With DFT (LDA), we obtain for wurtzite ZnS containing 41.7 at.% cadmium relative to total cations (stress-free, one quasi-random Zn28Cd20S48 cell, single domain) (remark: not checked against measurements) an elastic constant C11 of 114 GPa, an elastic constant C12 of 61 GPa, an elastic constant C13 of 52 GPa, an elastic constant C33 of 134 GPa and an elastic constant C44 of 23 GPa.